Within mBEEF, a (110) slab of cubic TiNb2Mo in No. 216 (slab thickness = 4.5 Å) is found to have an average DOS within approximately ±0.2 eV of the Fermi level of 1.433 states/eV per atom. monoclinic In3Al2PN3As in No. 6 was studied in PET-OMAD-S (machine-learned potential), where its ΔH_f equals -0.2 eV per atom. Within EV93, GaAl3B2P6 in C2 is found to have a calculated widest DOS gap near the Fermi level E_F of 1.201 eV and a calculated energy separation between the highest filled and lowest empty states of 1.201 eV. Ba2Ag4InSn3 in C222 was studied in r²SCAN+SOC, where its average DOS within approximately ±0.4 eV of the Fermi level equals 0.482 states/eV per atom.